Ba3TeO6 in R-3, No. 148 was studied in r2SCAN shifted to the HSE06 gap, where its RI (long-wavelength limit) equals 1.82, its optical dielectric constant equals 3.32, its refractive index at 589 nm equals 1.85, its double refraction at long wavelengths equals 0.013, its refractive-index anisotropy at 589 nm equals 0.013 and its Abbe's number equals 40.
NbVGa2 in P4/mmm, No. 123 was studied in r2SCAN meta-GGA, where its N_4d(E_F) of Nb in states/(eV·Nb atom) equals 0.50, its N_3d(E_F) of V in states/(eV·V atom) equals 0.83, its N_4s(E_F) of Ga in states/(eV·Ga atom) equals 0.023 and its N_4p(E_F) of Ga in states/(eV·Ga atom) equals 0.098.